Computed values

PtLa<sub>5</sub> [Cm] / r2SCAN meta-GGA / net spin moment (with spin-orbit coupling) 0.16 μB per formula unit
Rb10Au4S [R-3m] / r2SCAN meta-GGA / net spin moment (with spin-orbit coupling) 2.92 μB per formula unit